Simulation summary

LDA run on LiSr2O6I (R-3, #148) (remark: without LO-TO splitting) finished: highest zone-center phonon = 697 cm⁻¹